| formula | functional | remark | spread (σ) between samples of the ε(+2/0) level, each charge at its own most stable site [eV] |
|---|---|---|---|
| V_O defect in amorphous InGaZnO₄ generated with a cooling rate of 270 K/ps | HSE06 (relaxed in HSE06) | a learned potential made the glass; not checked against measurements; the RPA puts such levels lower in energy | 0.21 |
| oxygen vacancy in amorphous Ga₂O₃ | HSE06 (relaxed in HSE06) | a learned potential made the glass; not checked against measurements; the RPA puts such levels lower in energy | 0.16 |